First-principles data

Task: estimate the r²SCAN-L result for Ta<sub>3</sub>GaN (space group #63).
Answer: density of states within about 0.4 eV of the Fermi energy 0.406 states/eV per atom

Q: What does SevenNet-0 (machine-learned potential) give for LiTaRuSi(110) (space group #216) (19.1 Å film)?
A: The specific surface energy is 0.99 J/m^2.

Task: estimate the DFT (PBEsol) result for YPdGa<sub>2</sub>(010) (space group #63) (5.0 Å film).
Answer: specific surface energy 1.31 J/m^2

Q: What does MS-B86bl give for Hf<sub>3</sub>AlP (space group #63)?
A: The theoretical electronic band gap is 0.00 eV.

Task: estimate the r2SCAN meta-GGA result for Cl substituting for N (next to 6 Hf) in Hf4ZrTiN6 (space group P-1) (1 in 12).
Answer: density of states within about 0.4 eV of the Fermi energy 0.330 states/eV per atom

Task: estimate the DFT (PBEsol) result for CoAsS (space group Pmn21).
Answer: density of states within about 0.2 eV of the Fermi energy 0.088 states/eV per atom

Q: What does GW (G0W0 from r²SCAN) give for a nanosheet of HgTeCl (space group #2) (2 layers)?
A: The theoretical electronic band gap is 2.28 eV.

Task: estimate the r²SCAN+rVV10 result for the neutral Se vacancy (site 7 of 7) in HfSn<sub>4</sub>S<sub>3</sub>Se<sub>7</sub> (space group #156) (45-atom cell).
Answer: theoretical largest eigenvalue gap in the neighborhood of the Fermi level 0.400 eV and theoretical energy of the lowest unoccupied state relative to the highest occupied state 0.400 eV

Q: What does DFT (PBEsol) give for Hf<sub>2</sub>B<sub>3</sub>(100) (space group #63) (6.9 Å film)?
A: The theoretical electronic band gap is 0.00 eV.

Q: What does DFT (PBEsol) give for a Ni dopant on a Pd site in HfZr<sub>2</sub>Pd (space group #123) (1 in 8)?
A: The density of states within about 0.4 eV of the Fermi energy is 0.897 states/eV per atom.

Task: estimate the DFT (PBEsol) result for NbW<sub>2</sub>Mo (space group #225).
Answer: ν<sub>VRH</sub> 0.320

Q: What does HSE06 hybrid DFT give for the neutral Rb vacancy (16-fold site) in Rb<sub>2</sub>NiAs<sub>2</sub> (space group #63) (30-atom cell) (remark: doubtful)?
A: The theoretical largest eigenvalue gap in the neighborhood of the Fermi level is 1.371 eV.

Q: What does DFT-LDA give for Cd substituting for Rh in CsCl-type RhIn (space group Pm-3m) (1 in 16)?
A: The density of states within about 0.4 eV of the Fermi energy is 0.519 states/eV per atom.

Q: What does r2SCAN meta-GGA give for an Ag dopant on a Zn site in ScHfZnIn (space group #99) (1 in 8)?
A: The density of states within about 0.4 eV of the Fermi energy is 0.699 states/eV per atom.

Q: What does optPBE-vdW give for Hf<sub>3</sub>TiCr<sub>2</sub>Ir<sub>2</sub> (space group #107)?
A: The magnetic moment is 0.19 μB per atom.

Q: What does r2SCAN meta-GGA give for the neutral P vacancy in BaMgPF (space group #129) (64-atom cell) (remark: doubtful: the moment doesn't fit the electron count, so bands are partly filled on this k-mesh)?
A: The total spin moment m<sub>s</sub> of the cell is 0.750 μB and the maximum site-projected spin moment is 0.025 μB.

Q: What does HSE06 hybrid DFT give for a Nb dopant on a Zr site (site 3 of 3) in HfZr<sub>3</sub>C<sub>2</sub>N<sub>2</sub> (space group #25) (1 in 12)?
A: The density of states within about 0.4 eV of the Fermi energy is 0.214 states/eV per atom.

Q: What does HSE06 hybrid DFT give for Mg<sub>3</sub>RuPd<sub>2</sub>InGe<sub>2</sub> (space group #38)?
A: The V/N is 16.8 Å³ per atom.

Task: estimate the r2SCAN meta-GGA result for a Hf dopant on a La site in LaZnAl<sub>2</sub>Si (space group #107) (1 in 9).
Answer: ΔE<sub>sub</sub> 2.68 eV

Task: estimate the MS1 result for TiTa<sub>2</sub>Nb<sub>3</sub>Ge<sub>3</sub> (space group #146) (remark: doubtful: the cell and its end members may not have kept one structure).
Answer: excess enthalpy over a mechanical mixture of R3 TiNb<sub>5</sub>Ge<sub>3</sub> and R3 TiTa<sub>5</sub>Ge<sub>3</sub> -2.711 meV per atom

Q: What does rVV10 give for Ge<sub>4</sub>SSe<sub>2</sub>Te (space group #6)?
A: The V/N is 25.6 Å³ per atom.

Q: What does MS-PBEl give for the (100) surface of Hf2Zr3Rh3 (space group Immm) (8.5 Å film)?
A: The density of states within about 0.2 eV of the Fermi energy is 0.805 states/eV per atom.

Task: estimate the r2SCAN meta-GGA result for a neutral Mo-on-Cr antisite in Hf2Mo3Cr (space group R-3m) (24-atom cell).
Answer: average outward movement of the atoms coordinating the defect site 0.045 Å and maximum host-atom displacement 0.046 Å

Task: estimate the HSE06@PBE result for chalcopyrite AgGaS<sub>2</sub>.
Answer: theoretical minimum direct band gap 2.168 eV
As measured, it has a band gap of 2.7 eV (300 K, thermal gap).